DFT results

At the SG4 level, orthorhombic Nb4BC (space group #43) (remark: doubtful: it includes the strain energy of another functional's geometry) shows a mixing enthalpy with respect to Pnnm Nb2C and Pnnm Nb2B of -6.136 meV per atom.